First-principles data

1. Mo$_{3}$SeS$_{5}$ in Cm, monoclinic: DFT-LDA (remark: doubtful: it includes the strain energy of another functional's geometry) energy of mixing ΔE$_{mix}$ (reference states: MoSe$_{2}$ and MoS$_{2}$, both in space group R3m) -0.549 meV atom⁻¹